First-principles data

When the etch step (*O)2SiF2 + HCl(g) → (*O)SiClF2 + *OH (HCl breaking the Si-O back bond) on amorphous SiO2 with 4.1 F per nm² (at the Si that starts bonded to F at 1.56, F at 1.58, O at 1.60 and O at 1.61 Å, whose 1.61 Å bond breaks, 1.45 nm² cell) is calculated with rev-vdW-DF2//r²SCAN+rVV10 (remark: r2SCAN+rVV10 missed its lab check on barriers; one patch of a glass that a learned potential made; one site of one small amorphous model; the surface is metastable, as it has a lower form), the activation energy Ea with respect to the adsorbed reactant state is 1.40 eV, the ΔETS vs. isolated reactants is 1.14 eV, the activation energy of the reverse reaction is 0.91 eV and the overall activation energy (maximum energy increase from any state to any subsequent state) is 1.40 eV. We ran RPBE//r²SCAN+rVV10 on the reaction Si2H5* → SiH* + SiH4(g) (elimination from an adsorbed fragment; the group's SiH3 leaves with one of its own H atoms) at the two atoms of one dimer (Si-Si2H5 and Si-H) on otherwise H-covered Si(001) with a (2×1) reconstruction (2.36 nm² surface cell) (remark: not checked against measurements) and found that its forward reaction barrier, Ea,fwd is 1.95 eV, its reverse activation barrier measured from the adsorbed final state is -0.04 eV and its maximum uphill energy along the full pathway through desorption, from any state to any later one is 1.98 eV.